First-principles data

Calculations on Mg$_3$Sr$_2$O$_5$ (Immm) with mBEEF (remark: doubtful: it includes the strain energy of another functional's geometry) yield a formation energy of -2.83 eV per atom.

With DFT (r2SCAN), we obtain for V$_3$ZrCN$_3$ (Amm2) a formation energy of -1.14 eV per atom.

Calculations on HfY$_3$N$_4$ (Cmmm) with DFT (r2SCAN) yield a formation energy of -1.98 eV per atom.

Calculations on InAuAt$_4$ (I$\bar{4}$) with DFT (PBEsol) yield a formation energy of -0.35 eV per atom.

With optB88-vdW, we obtain for CaScB4 (P6/mmm) a formation energy of -0.58 eV per atom.

Calculations on TiZr$_2$Cu$_3$N$_6$ (C2/m) with hybrid DFT (HSE06) yield a formation energy of -0.44 eV per atom.

Calculations on hexagonal TiB$_2$ with AM05+SOC (remark: doubtful: it includes the strain energy of another functional's geometry) yield a formation energy of -1.13 eV per atom. In experiments on it, the formation enthalpy is -71 kcal/mol (C32, hexagonal).

Calculations on Sr2ZnPAs (P21/m) with MACE-MPA-0 (machine-learned potential) yield a formation energy of -0.91 eV per atom.

With r2SCAN+rVV10, we obtain for TaNbCr4C4N2 (Imm2) (remark: doubtful: it includes the strain energy of another functional's geometry) a formation energy of -0.29 eV per atom.

Calculations on ordered CdS$_{0.6}$Se$_{0.4}$ (R$\bar{3}$m) with AM05 (remark: doubtful: it includes the strain energy of another functional's geometry) yield a formation energy of -0.45 eV per atom.

Calculations on SrTeF$_6$ (Fm$\bar{3}$m) with DFT (PBEsol) yield a formation energy of -2.79 eV per atom.

Calculations on Ag$_2$B (P6$_3$/mmc) with optPBE-vdW yield a formation energy of 0.77 eV per atom.

Calculations on BaSiS$_3$ (C2/m) with DFT (r2SCAN) yield a formation energy of -1.58 eV per atom.

Calculations on CuInSnTe4 (I-4) with DFT (LDA) yield a formation energy of -0.17 eV per atom.

Calculations on tetragonal NbYO$_4$ (I4$_1$/a) with DFT (LDA) (remark: doubtful: it includes the strain energy of another functional's geometry) yield a formation energy of -3.59 eV per atom.

With hybrid DFT (HSE06), we obtain for ordered Ta$_{0.75}$Nb$_{0.25}$Pd$_2$ (C2/m) a formation energy of -0.57 eV per atom.